DFT results

1. bare Ru(0001) surface, reaction Ta(NMe2)5 → C10H29N5Ta* + H* (by C-H scission; Ta(NMe2)5 = pentakis(dimethylamido)tantalum) at a full inhibitor layer of acetic acid (bound by AcOH → C2H3O2* + ½ H2; 7.6 per nm²), less one molecule per cell,, 1.57 nm² surface unit cell: r2SCAN+rVV10 Bader charge of the reacting Ru atom at the transition state 0.04 e, Bader charge of the reacting C atom at the transition state 0.53 e, Bader charge of the reacting H atom at the transition state -0.18 e
2. neodymium-doped HfO₂, monoclinic P21/c polymorph, 18.8% cation-site substitution, 4.69% of O sites vacant as compensation, fully relaxed, single Hf₂₆Nd₆O₆₁ SQS: HSE (remark: not checked against measurements; 4f levels left out) calculated band gap (counting any defect levels) 5.5 eV
3. a-InGaZnO (In:Ga:Zn = 2:1:1), O atom (bonded to 1 In, 1 Ga and 1 Zn; 3.78 Å from the defect) at interstitial H (charge +1; as a hydroxyl; nearest metals In at 2.4 Å, In at 2.5 Å, Ga at 2.6 Å, In at 2.8 Å and In at 3.0 Å): LAK on r2SCAN geometries (remark: such values missed their lab check; a learned potential made the glass) ¹⁷O quadrupolar coupling constant C_Q 4.90 MHz
4. gas-phase ion-pair formation e⁻ + Si(CH2Ph)(OMe)3 → Si(OMe)3⁺ + CH2Ph⁻ + e⁻: ωB97M-V//ωB97X-D3(BJ) (remark: not checked against measurements) reaction threshold energy from thermochemistry at 0 K 8.82 eV
5. neutral F atom interacting with a neutral Kr atom in vacuum, state: lowest found, energy reference: free atoms: scalar-relativistic ωB97M-V (remark: not checked against measurements) pair interaction energy at an interatomic distance of 0.15 Å 10738.7 eV, pair interaction energy at an interatomic distance of 0.2 Å 6250.1 eV, pair interaction energy at an interatomic distance of 0.25 Å 4000.3 eV, pair interaction energy at an interatomic distance of 0.3 Å 2636.0 eV, pair interaction energy at an interatomic distance of 0.35 Å 1794.2 eV, pair interaction energy at an interatomic distance of 0.4 Å 1260.8 eV
6. gaseous N,N'-diisopropylacetamidine (HiPr-amd), C atom (bonded to H, N and 2 C; C-N 1.46 Å, C-C 1.52 to 1.53 Å), isolated, in vacuum: HSE06 ΔSCF on r2SCAN+rVV10 geometries C 1s CEBE (vs. vacuum, calibrated to one measured line) 291.34 eV, C 1s XPS peak shift in binding energy, referenced to C with 4 bonded H neighbours in CH₄ vapour 0.50 eV
7. gas-phase dissociative electron attachment e⁻ + Ni(MeCp)F → NiF⁻ + MeCp: PBE0-D3(BJ)//ωB97X-D3(BJ) (remark: not checked against measurements; a ground state's spin is unsure) reaction threshold energy from thermochemistry at 0 K 2.11 eV
8. N-for-O substitution in amorphous In-Zn oxide with 2 In to every 1 Zn, on O site, pre-defect bond distances to Zn/In/In = 1.90/2.05/2.08 Å: HSE (remark: a learned potential made the glass; not checked against measurements, and a related check on crystals missed; the RPA puts such levels lower in energy; one site in one model; includes a lasting rearrangement of the glass) transition level ε(−/+) measured down from the CBM 0.37 eV
9. beta-gallium(III) oxide (C2/m, No. 12), Mn_Ga, charge 0, spin 2, on the Ga site with 6 O at a mean 2.00 Å, about C1 symmetry, nucleus: Mn with 6 O at 1.92 to 2.21 Å, part of the defect and with the most spin: r2SCAN on HSE06 geometries (remark: transition-metal guests' couplings missed their lab check; the orbital term is left out, and may be large) A_iso(⁵⁵Mn) -109 MHz, A_aniso(⁵⁵Mn) (A∥ = A_iso + 2A_aniso) 30.7 MHz
10. β-Ga2O3 (C2/m) with Sb on 8.33% of the Ga sites (3.2×10²¹ cm⁻³), periodic array of neutral dopants, site beside 6 O, at the undoped r2SCAN lattice, site symmetry m, no spin-orbit coupling: TASK on r2SCAN geometries (remark: not checked against measurements) calculated mean energy of the Sb s level in the gap (above the valence band edge) 2.57 eV, calculated bottom of the Sb s level in the gap (above the valence band edge) 2.14 eV, calculated top of the Sb s level in the gap (above the valence band edge) 2.74 eV, filling of the Sb s level in the gap 100 %, share on Sb of the Sb s level in the gap 35 %
11. H:Si(001)-2×1, band of the bend of GeH bonded to B, Ge and two Si (2 modes per cell) at the reacting site after the step BH3(g) + H* → BH2* + H2(g) (at a surface Ge atom next to Ge), 2.4 nm² supercell: GGA-PBEsol (remark: not checked against measurements; the product may have lower forms) infrared intensity I⊥ (per cell, field perpendicular to the surface plane) 0.9 km/mol
12. surface reaction CCHCHC_ads → CCHCC_ads + H_ads on single-crystal Rh(211): harmonic transition-state theory on rev-vdW-DF2 (remark: this method missed its lab check on barriers) log10 k_fwd (s⁻¹) at 200 °C 3.1, log10 k_fwd (s⁻¹) at 300 °C 5.0, log10 k_fwd (s⁻¹) at 400 °C 6.3, log10(k_rev/s⁻¹) at 300 °C, per site at unit coverages 7.8